DFT results

crystal  symmetry  case  theory  remark  result
SnSi<sub>2</sub>CGe<sub>2</sub>  P3m1  biaxial ε<sub>∥</sub> = +1%, (0001) plane  r2SCAN+SOC  -  elastic strain energy 2.698 meV per atom; mean in-plane stress (negative in compression) 2.184 GPa
GaB<sub>2</sub>As<sub>3</sub>  P3m1  -  DFT-PBEsol  -  V/N 16.3 Å³ per atom
Ti<sub>3</sub>SrBa<sub>2</sub>O<sub>9</sub>  Cmm2  biaxial ε<sub>∥</sub> = -2.4%, (010) plane  PET-OMat-S (machine-learned potential)  -  V/N 12.7 Å³ per atom
Ga<sub>2</sub>InScO<sub>6</sub>  P3m1  at a pressure of 2 GPa  GW (G0W0@PBE)  -  computed minimum vertical band gap 3.457 eV
Sr2ZrVO6  P4/mmm  -  DFT-PBE  -  density of states at the Fermi energy 0.261 states/eV per atom; degree of spin polarisation around E<sub>F</sub> 99.99 %; isotropic shear modulus μ (Hill approximation) 93.12 GPa; VRH Young's modulus 234.6 GPa; second-order elastic constant C<sub>11</sub> 290.7 GPa; second-order elastic constant C<sub>12</sub> 112.6 GPa
In<sub>2</sub>CTe  R-3m  -  DFT-PBE  -  formation energy per atom 0.64 eV/atom
Pd<sub>2</sub>PbO<sub>3</sub>  Cmmm  at a pressure of 4 GPa  DFT-r2SCAN  -  V/N 14.1 Å³ per atom
AlYLa<sub>2</sub>O<sub>6</sub>  P3m1  -  DFT-PBEsol  -  hole effective mass m<sub>h</sub>* harmonically averaged over directions 3.944 m_0
V<sub>2</sub>Nd<sub>2</sub>O<sub>7</sub>  Fd-3m  biaxial ε<sub>∥</sub> = -1.5%, (001) plane  DFT-PBEsol  -  highest spin moment of any atom 2.873 μB; mean in-plane stress (negative in compression) -5.135 GPa
WSe3  P21/c  -  DFT-PBEsol  -  formation energy per atom -0.07 eV/atom
tellurium(II) bromide  P4<sub>2</sub>/mnm  at a pressure of 2 GPa  rev-vdW-DF2  doubtful: the gap is so narrow that the bands may be inverted  CBM effective mass 0.24 m_0
V<sub>6</sub>CN<sub>5</sub>  P2/m  biaxial ε<sub>∥</sub> = +1%, (001) plane  DFT-PBEsol  -  V/N 8.6 Å³ per atom
GeSi<sub>2</sub>O<sub>6</sub>  C2  -2% axial strain in the [100] direction  DFT-PBE  -  a 8.626 Å; cell length b 5.016 Å; cell length c 5.611 Å; mass density 3.076 g cm⁻³; average nearest-neighbor distance ⟨d<sub>NN</sub>⟩ 1.656 Å; minimum first-shell distance around O 1.638 Å
Zn<sub>4</sub>RbAs<sub>3</sub>  P4/mmm  biaxial ε<sub>∥</sub> = -0.75%, (001) plane  DFT-PBE  -  elastic strain energy 0.723 meV per atom; mean in-plane stress (negative in compression) -0.633 GPa
In5Ga3O12  P1  +2% biaxial strain in the (001) plane  DFT-PBE  -  distance from In to its farthest first-shell neighbor 2.356 Å; out-of-plane strain normal to (001) -2.041 %
Tl<sub>2</sub>Te<sub>5</sub>  I4/m  -  DFT-PBEsol  -  V/N 33.4 Å³ per atom
CoFeGeSi  P2<sub>1</sub>  biaxial ε<sub>∥</sub> = +1.5%, (001) plane  DFT-PBEsol  doubtful  average DOS within approximately ±0.2 eV of the Fermi level 0.419 states/eV per atom; degree of spin polarisation around E<sub>F</sub> -53.54 %
Al<sub>4</sub>CuRh  P4/mmm  -  PW91  -  average DOS within approximately ±0.2 eV of the Fermi level 0.454 states/eV per atom
InScGa<sub>2</sub>N<sub>4</sub>  R3m  -  LDA (VWN)  -  computed bandgap energy 1.06 eV
scandium(III) phosphate  I-4  biaxial ε<sub>∥</sub> = +2.4%, (001) plane  DFT-PBEsol  doubtful  hole effective mass m<sub>h</sub>* harmonically averaged over directions 1.952 m_0
ordered PbS<sub>0.5</sub>Se<sub>0.5</sub>  -  isolated sheet, in-plane uniaxial ε = +2%, ⊥ shortest lattice translation  DFT-PBE  doubtful  ionization potential 4.43 eV
PbBaPI  Pmm2  -  DFT-PBEsol  without LO-TO splitting  ω<sub>max</sub>(Γ) 257 1/cm
InLaSrO<sub>4</sub>  I4mm  -  PW91  doubtful: it includes the strain energy of another functional's geometry  formation energy per atom -2.51 eV/atom
Fe4PtNi3  C2/m  +2% biaxial strain in the (001) plane, other dimensions held  PET-OMat-S (machine-learned potential)  -  elastic strain energy 12.13 meV per atom; mean in-plane stress (negative in compression) 7.650 GPa